crystal, space group, system, functional, remark, result
orthorhombic Mg₂GaSbN₄, "Pmn2₁, No. 31", -, TPSSh, -, calculated widest DOS gap near the Fermi level EF 2.181 eV; calculated energy gap between occupied and unoccupied states 2.181 eV
Sc2HfPt9, P4/mmm, "neutral Hf-on-Sc antisite, 24-atom cell", DFT-LDA, -, "near-Fermi-level density of states (DOS, window half-width ≈ 0.4 eV) 0.458 states/eV per atom"
monoclinic ordered Zr₀.₅Ti₀.₅Te₂, "P2/m, No. 10", "substitutional Co impurity at the Ti site, 1 in 4", DFT-LDA, doubtful: it includes the strain energy of another functional's geometry, energy of substitution 2.99 eV
zinc blende ZnPo(110) surface, -, 6.7 Å film, GGA-PBEsol, -, E_vac − E_CBM 3.71 eV
tetragonal Al₂GeS(110) surface, "I4̄2d, No. 122", 9.9 Å film, GGA-PBEsol, -, E_vac − E_CBM 4.63 eV
BaMgY2O5, Immm, "(100) surface, 3.8 Å film", vdW-DF-cx, -, E_vac − E_CBM 1.06 eV
Hf2TaRu, P4/mmm, "(110) surface, 6.8 Å film", GGA-PBEsol, -, calculated Eg 0.00 eV
TaAu2Cu, P4/mmm, "(110) surface, 6.2 Å film", GGA-PBEsol, -, calculated Eg 0.00 eV
tetragonal Y₂Au₂Bi, "P4/mbm, No. 127", -, r²SCAN, -, unit cell dimension a 7.906 Å; lattice constant c 3.917 Å; crystal density 10.59 g/cm^3; average nearest-neighbor distance 2.957 Å; closest atom–atom distance 2.807 Å
hexagonal TiAuAl(112̄0) surface, "P6̄m2, No. 187", 4.3 Å film, r²SCAN, doubtful, "near-Fermi-level density of states (DOS, window half-width ≈ 0.2 eV) 1.233 states/eV per atom"
rhombohedral Fe₄CoAl₂(0001) surface, "R3̄m, No. 166", 5.8 Å film, GGA-PBEsol, -, surface energy per unit area 3.17 J m⁻²
monoclinic ordered W₀.₆Mo₀.₄Ge₀.₄Si₁.₆, "C2/m, No. 12", "substitutional In impurity at the Ge site, 1 in 6", r2SCAN+SOC, -, "near-Fermi-level density of states (DOS, window half-width ≈ 0.4 eV) 0.168 states/eV per atom"
InAlPAs, Cm, "(010) surface, 10.2 Å film", r²SCAN, -, calculated minimum direct energy gap 1.616 eV
monoclinic CdHg₂Zn₃Te₆, "Pm, No. 6", -, PBEsol+D3(BJ), -, calculated widest DOS gap near the Fermi level EF 0.241 eV; calculated energy gap between occupied and unoccupied states 0.241 eV
rhombohedral InSbO₃, "R3̄, No. 148", "free-standing 2D crystal, 2 layers", r2SCAN+D3(BJ), -, average nearest-neighbor distance 2.015 Å; out-of-plane distance between the outermost atoms 10.93 Å; average interlayer spacing 6.706 Å
KNa2VSe4, -, "(100) film, about 11 Å thick (on the ordered crystal's own axes), with S for the outermost Se", DFT-LDA, -, E_vac − E_CBM 4.45 eV
tetragonal LuCrO₄(110) surface, "I4₁/amd, No. 141", 7.4 Å film, HSE, "doubtful: the run may have ended in a false, metastable or unconverged electronic or spin state", E_vac − EF 5.84 eV
trigonal ordered Mg₀.₅Hg₀.₂₅Zn₀.₂₅S, "P3m1, No. 156", -, PET-MAD-S 1.6+D3(BJ) (machine-learned potential), -, V/N 22.4 Å3/atom
Ni4Cu, I4/m, "(110) surface, 3.9 Å film", HSE12s, "doubtful: the cells may be in different spin or electronic states, so their differences needn't come from the stated change", "near-Fermi-level density of states (DOS, window half-width ≈ 0.2 eV) 0.259 states/eV per atom; spin polarization near the Fermi level -17.11 %; maximum site-projected spin moment 1.037 μB"
tetragonal SrY₂Sn₉, "P4/mmm, No. 123", "neutral vacant Sn site (site 3 of 4), 24-atom cell", HISS, -, "near-Fermi-level density of states (DOS, window half-width ≈ 0.4 eV) 0.423 states/eV per atom"
MgPt3O8, R-3m, -, r2SCAN+D3(BJ), -, formation energy from the elements -0.84 eV/atom
monoclinic Ag₃Te₂, "P2, No. 3", "substitutional In impurity at the Ag site (10-fold site), 1 in 18", vdW-DF-cx, -, "near-Fermi-level density of states (DOS, window half-width ≈ 0.4 eV) 0.421 states/eV per atom"
rhombohedral W₄C₃, "R3̄m, No. 166", -, PET-OMat-S (machine-learned potential), -, formation energy from the elements 0.13 eV/atom
tetragonal MgScNi(110) surface, "P4/mmm, No. 123", 6.7 Å film, HSEsol, -, E_vac − EF 3.56 eV
Nb4Mo5, I4/mmm, "V substituting for Nb, 1 in 12", r²SCAN, -, energy of substitution 0.13 eV
wurtz-kesterite Li₂ZnGeSe₄, -, "substitutional Pb impurity at the Li site (site 1 of 2), 1 in 8", PET-MAD-S 1.6+D3(BJ) (machine-learned potential), -, energy of substitution 2.26 eV
tetragonal CdSn₄Se₅(100) surface, "I4/m, No. 87", 9.3 Å film, GGA-PBEsol, -, E_vac − E_VBM 4.28 eV
tetragonal Sc₂Cu₃, "I4/mmm, No. 139", -, r²SCAN, -, unit cell dimension a 3.243 Å; lattice constant c 14.95 Å; crystal density 5.925 g/cm^3; average nearest-neighbor distance 2.681 Å; avg. distance from Cu to its 14 NNs 2.907 Å
trigonal RhPd(112̄0) surface, "P3m1, No. 156", 9.5 Å film, r²SCAN, -, average nearest-neighbor distance 2.629 Å; slab thickness between the outermost nuclei 8.184 Å; closest atom–atom distance 2.545 Å
tetragonal ordered HgSe₀.₅Te₀.₅(100) surface, "P4̄m2, No. 115", 11.2 Å film, r²SCAN, -, E_vac − E_CBM 4.69 eV
trigonal TiSi₂C₃, "P3m1, No. 156", -, HSE, -, calculated widest DOS gap near the Fermi level EF 1.946 eV; calculated energy gap between occupied and unoccupied states 1.946 eV
cubic AuNi₅Se₈, "F4̄3m, No. 216", "neutral vacant Ni site (4-fold site), 28-atom cell, from the pure elements", TM, doubtful: it includes the strain energy of another functional's geometry, E_form 0.24 eV